Simulation summary

crystal & space group & system & experimental value & method & computed band gap [eV] \\
\hline
barium cadmium oxide BaCdO$_2$ & #62 & - & - & HSE06 & 2.34 \\
Br2 S2 Zr1 & #12 & - & - & HSE06 & 2.34 \\
thallium hexafluorophosphate & #205 & - & - & DD-RSH-CAM with spin-orbit coupling & 9.63 \\
LiTl intermetallic & #221 & - & - & r2SCAN & 0.00 \\
ordered Ba$_{0.5}$Sr$_{0.5}$O$_2$ & #123 & - & - & HSE06 & 4.08 \\
sodium magnesium germanide Na$_2$MgGe & #194 & - & - & PBE & 0.00 \\
Mo3Se3Cl & R-3 & - & - & HSE06 & 0.00 \\
potassium iodate & #161 & - & KIO3 (P1): optical gap = 4.02 eV (single crystal, 298 K, optical absorption edge) & HSE06 & 4.08 \\
As1 Co6 Ge2 Mn3 & #164 & - & - & r2SCAN & 0.00 \\
potassium thallium vanadium oxide KTl$_2$VO$_4$ & #2 & - & - & r²SCAN+rVV10 & 3.17 \\
ordered NbBr$_{0.5}$Cl$_{0.5}$ & #174 & - & - & HSE06 & 0.00 \\
beryllium vanadium oxide BeV$_2$O$_6$ & #98 & NSP calculation & - & r²SCAN+U & 2.89 \\